First-principles data

formula & space group & system & method & softest optical mode frequency at q = 0 (negative if unstable) [cm-1] \\
\hline
InGaPSb & P21/m & on the lattice of InAlPSb & HSE & 21.95 \\